Calculations on a tetragonal MgLa$_2$Y(100) slab in I$\bar{4}$m2 (9.9 Å thick film) with r²SCAN yield an electronic DOS in a window of about ±0.2 eV centered on the Fermi energy of 1.469 states/eV per atom.